DFT results

r2SCAN run on AlCr4MnS8 (space group F-43m), temperature: 300 K (remark: metallic, and in good metals electrons carry most of the heat; the lattice part leaves out scattering by electrons, so may be too high) finished: lattice thermal conductivity = 9.6 W/(m K), isotopically pure lattice thermal conductivity = 9.7 W/(m K), lattice thermal conductivity in 100 nm grains = 4.7 W/(m K), lattice thermal diffusivity = 4.8 mm²/s, isochoric heat capacity = 2.02 MJ/(m³ K), heat capacity weighted anharmonic linewidth percent of frequency = 0.80
HSE06 with spin–orbit coupling run on Ga4Sb2SeSn (space group I-42m), CB electrons finished: Seebeck coefficient at 900 K (doping 1e+18 per cm³) = -386 μV/K, Seebeck coefficient at 900 K (doping 1e+19 per cm³) = -286 μV/K, Seebeck coefficient at 900 K (doping 1e+20 per cm³) = -139 μV/K
r2SCAN run on RhSr4Zn3 (space group Pmm2) finished: resistivity rise at 300 K = 0.34 % per K, resistivity at 77 K = 9.1 μΩ cm, resistivity of 8nm wire along best of three axes at 300 K = 32 μΩ cm, current weighted mean free path at 300 K = 5.8 nm, Drude lifetime at 300 K = 11 fs, electronic thermal conductivity by Wiedemann Franz at 300 K = 17 W/(m K)
r2SCAN run on LaN3W (space group Amm2) (remark: has imaginary modes; without LO-TO splitting) finished: highest zone-center phonon = 956 cm-1